Computed values

With HSE06 hybrid DFT, we obtain for a (010) slab of SrSbO2Cl (P21/m) (film thickness 8.3 Å) an ionization potential of 6.09 eV. With mTASK, we obtain for a neutral vacancy on the Te sublattice (next to 3 Hf) in a sheet of Hf2PtSe4Te2 (supercell of 27 atoms) (remark: doubtful) an ionization potential of 5.10 eV. With r2SCAN meta-GGA, we obtain for the (010) surface of In3Al2P4As (Imm2) (4.1 Å film) an ionization potential of 5.44 eV. Calculations on a slab cut parallel to the (110) plane of CsSnS3 (with a thickness of about 7 Å) with DFT (PBEsol) yield an ionization potential of 5.09 eV.